With rev-vdW-DF2, we obtain for SiClF(ads) → SiCl(ads) + F(ads) on CoSi2(110) with mixed Co/Si termination a length of the breaking F-Si bond in the transition state of 1.96 Å, an absolute value of the transition-state imaginary frequency, frozen slab of 139 cm⁻¹, a Bader charge on the adsorbate in the transition state (net) of -0.47 e and a zero-point energy contribution to the forward activation barrier of -0.04 eV.
With rev-vdW-DF2, we obtain for the SiF4* → SiF3* + F* elementary reaction on Si-terminated IrSi ((011) facet, axes b < a < c) with an Cl precoverage of 5.1 per nm² (surface cell area 1.57 nm²) (remark: the layer rearranges into a higher form than its reference, and a lower one may exist) a length of the breaking F-Si bond in the transition state of 1.75 Å, an absolute value of the transition-state imaginary frequency, frozen slab of 132 cm⁻¹, a Bader charge on the adsorbate in the transition state (net) of -0.30 e and a zero-point energy contribution to the forward activation barrier of -0.02 eV.